* bare W(110) slab, reaction AlMe2(OiPr) → AlC4H10O* + CH3* (AlMe2(OiPr) = isopropoxodimethylaluminium) at a full inhibitor layer of butanethiol (bound by BuSH → C4H9* + S* + ½ H2; 2.7 per nm²), simulation cell cross-section 1.48 nm²: r²SCAN+rVV10 (remark: not checked against measurements; the inhibitors move aside, over an unknown barrier) reaction energy (from the separated reactants to the adsorbed products) -1.59 eV
* RuH(PF2)(PF3)2* dissociation into RuH(PF2)(PF3)* and PF3* on Ru(0001): r²SCAN+rVV10//rev-vdW-DF2 (remark: this method puts whole depositions too far uphill) reaction energy (each species adsorbed separately) -0.09 eV
* amorphous SiO2 with 4.1 OH/nm², reaction O-H* + MoCl5 → O-MoCl4* + HCl at a full inhibitor layer of methanesulfonic acid (bound by MeSO3H + OH* → CH3SO3* + H2O; 3.4 per nm²), less one molecule per cell,, simulation cell cross-section 1.45 nm²: HSE06-D3(BJ)//r²SCAN+rVV10 (remark: not checked against measurements; one patch of a glass that a learned potential made; the separated products may be too high; the slab has a lower form) reaction energy (from the separated reactants to the separated products) 0.14 eV
* *CH2CCHCCH + *O → *CHCCHCCH + *OH on Mo(321): r²SCAN+rVV10//rev-vdW-DF2 (remark: not checked against measurements) reaction energy (each species adsorbed separately) 0.27 eV
* elementary step SiClN(CH3)2* → N(CH3)2* + SiCl* over the Si termination of hexagonal MoSi2(10-11): r²SCAN+rVV10//rev-vdW-DF2 (remark: not checked against measurements) reaction energy (each species adsorbed separately) -0.07 eV
* the reaction cyclo[C(CHC)CCHCHCH]* + O* → cyclo[C(CHC)CCCHCH]* + OH* on Ir(111): rev-vdW-DF2 (remark: not checked against measurements) reaction energy (each species adsorbed separately) 0.72 eV
* CH3O(a) → HCHO(a) + H(a) on NiAl(110)-Al/Ni: optB88-vdW//rev-vdW-DF2 (remark: not checked against measurements) reaction energy (each species adsorbed separately) 0.67 eV
* the reaction SiOCH(CH2N(CH3)2)(CH3)* → dmap* + Si* on Ni/Si-terminated NiSi(111) precovered with 7.8 O per nm², 1.16 nm² cell, dmap: 1-dimethylamino-2-propoxide: rev-vdW-DF2 (remark: not checked against measurements; the surface itself rearranges; the layer rearranges into a lower form than its reference; the layer has a lower arrangement that the search missed; the search may have missed a lower arrangement of the layer) reaction energy (each species adsorbed separately) -0.36 eV
* non-crystalline Si3N4 with 4.3 surface NH2 and 4.3 surface NH per square nanometer, reaction Ru(tmm)(CO)3 → Ru(tmm)(CO)2* + CO (Ru(tmm)(CO)3 = tricarbonyl(trimethylenemethane)ruthenium) at a full inhibitor layer of HCOOH (bound by HCOOH + NH2* → CHO2* + NH3; 4.3 per nm²), less one molecule per cell,, simulation cell cross-section 1.16 nm²: r²SCAN+rVV10 (remark: not checked against measurements; its edge-sharing tetrahedra may be unusually reactive; one patch of a glass that a learned potential made; the slab has a lower form) reaction energy (from the separated reactants to the adsorbed products) 0.59 eV
* In2O3 with an amorphous structure, reaction In-O + H2O → In-OH + H-O of one molecule with one In-O bond, averaged over 3 representative bonds: PBE0-D3(BJ) on r²SCAN+rVV10 geometries (remark: the same calculation in r2SCAN+rVV10 missed its lab check on reaction energies; a learned potential made the glass; the search is unsure in glasses with a metal; many such bonds gave no path; at some sites the attacked bond doesn't fully break; at some sites it includes a lasting rearrangement of the glass) reaction energy (from the free gas and the empty glass, negative if favourable) 0.53 eV
* Si(111) terminated with one H per outermost Si atom, etch step F2(g) → F (on a further H) + F (on a further Si), with the surface's Si-H parted, which frees HF (the first reaction of F2 near the Si-Si back bond of (*Si)SiF3), 1.15 nm^2 surface supercell: RPBE//r²SCAN+rVV10 (remark: not checked against measurements) reaction energy (from the separated reactants to the product) -6.26 eV
* amorphous WO3 slab with a surface OH density of 4.1 per nm², modeling the native oxide on tungsten, reaction OH* + H2 → H* + H2O, simulation cell cross-section 1.46 nm²: ωB97M-V//r²SCAN+rVV10 (remark: not checked against measurements; one patch of a glass that a learned potential made) reaction energy (from the separated reactants to the separated products) 1.02 eV